First-principles data

Formula; Space group; Method; Mean atomic volume [Å3/atom]
LaSc2NSe2; P-3m1; mBEEF; 19.1